{"compound": "Ti5C3As2", "space_group": "R-3m, #166", "method": "GGA-PBEsol", "electrical resistivity due to phonon scattering at 300 K along the least resistive direction [uOhm cm]": 30.19, "ratio of the largest to the smallest principal resistivity": 1.05, "ρph(77 K) from Ziman's resistivity formula [uOhm cm]": 2.86, "temperature coefficient of the phonon-limited resistivity at 300 K [% per K]": 0.432, "Drude transport lifetime τtr at T = 300 K [fs]": 10.1, "unscreened plasma energy ħω_p calculated with the PBEsol functional [eV]": 3.95}
{"compound": "Y5Ge4", "space_group": "Cmce, #64", "method": "r²SCAN", "electrical resistivity due to phonon scattering at 300 K along the least resistive direction [uOhm cm]": 75.05}